First-principles data

| crystal | space group | method | B_0 [GPa] |
|---|---|---|---|
| eta-N₂Ti₃ | - | HISS | 256 |
| Al₄CoIrNi₂ | No. 47 | SevenNet-l3i5 (machine-learned potential) | 182 |